DFT results

At the DFT-r2SCAN level, an O atom (bonded to 2 In and 1 Ga; 3.06 Å from the defect) at interstitial H (charge +1; as a hydroxyl; nearest metals In at 2.6 Å, In at 2.6 Å, In at 2.9 Å, Ga at 3.1 Å and In at 3.1 Å) in InGaZnO4 in a low-density amorphous state at 5.24 g/cm³ (remark: such values missed their lab check; a learned potential made the glass) shows a C_Q(¹⁷O) of 4.21 MHz and an asymmetry parameter of the nuclear quadrupole interaction of 0.89.